Calculated properties

[transition-state theory on r²SCAN on r²SCAN+rVV10 geometries] Hf2Si2O5N2 in the amorphous state, one N2 molecule (remark: not checked against measurements; a learned potential made the glass; for the intact gas, which may also react with the glass; uncertain by an order of magnitude or more; a real film may be far more permeable; in some cells the barrier is only a lower bound for its path, or the gas is partly an ion, which semilocal DFT favours): lg P at 25 °C (permeability P in mol/(m·s·Pa), dilute permeant, median over 5 cells) = -67.4, lg P at 200 °C (permeability P in mol/(m·s·Pa), dilute permeant, median over 5 cells) = -48.4, lg P at 400 °C (permeability P in mol/(m·s·Pa), dilute permeant, median over 5 cells) = -38.6, lg P at 900 °C (permeability P in mol/(m·s·Pa), dilute permeant, median over 5 cells) = -28.7
[transition-state theory on r²SCAN+rVV10] organosilicate glass (SiCOH) with CH3/Si = 1 (Si22C22O33H66 model), one NO molecule, at the limiting aperture of a single model cell, centered 1.61 Å from the closest atom of the undeformed glass, with a nearest contact of 2.47 Å from diffusant O to network H (remark: not checked against measurements; the glass is a bond-switching model; the search can miss sites where the gas takes an electron or reacts; what the saddle joins is unconfirmed; a lower path may be missing; the top is approximate, as no saddle converged; uncertain by an order of magnitude or more; a real film may be far more permeable): log10 permeability coefficient (mol m⁻¹ s⁻¹ Pa⁻¹) for that cell at 25 °C, dilute gas = -17.4, log10 permeability coefficient (mol m⁻¹ s⁻¹ Pa⁻¹) for that cell at 200 °C, dilute gas = -16.4, log10 permeability coefficient (mol m⁻¹ s⁻¹ Pa⁻¹) for that cell at 400 °C, dilute gas = -15.9
[transition-state theory on rev-vdW-DF2 on r²SCAN+rVV10 geometries] Y2Si2O7 in the amorphous state, one Ne atom (remark: not checked against measurements; a learned potential made the glass; uncertain by an order of magnitude or more; a real film may be far more permeable): lg P at 25 °C (permeability P in mol/(m·s·Pa), dilute permeant, median over 5 cells) = -50.2, lg P at 200 °C (permeability P in mol/(m·s·Pa), dilute permeant, median over 5 cells) = -36.7, lg P at 400 °C (permeability P in mol/(m·s·Pa), dilute permeant, median over 5 cells) = -29.9, lg P at 900 °C (permeability P in mol/(m·s·Pa), dilute permeant, median over 5 cells) = -23.0
[transition-state theory on r²SCAN on r²SCAN+rVV10 geometries] CaMgSi2O6 in the amorphous state, one H2 molecule (remark: not checked against measurements; a learned potential made the glass; uncertain by an order of magnitude or more; a real film may be far more permeable; in some cells a lower path may be missing, or one of the path's saddles is unconfirmed, so the barrier may be too low): lg P at 25 °C (permeability P in mol/(m·s·Pa), dilute permeant, median over 5 cells) = -33.4, lg P at 200 °C (permeability P in mol/(m·s·Pa), dilute permeant, median over 5 cells) = -26.1, lg P at 400 °C (permeability P in mol/(m·s·Pa), dilute permeant, median over 5 cells) = -22.5, lg P at 900 °C (permeability P in mol/(m·s·Pa), dilute permeant, median over 5 cells) = -18.7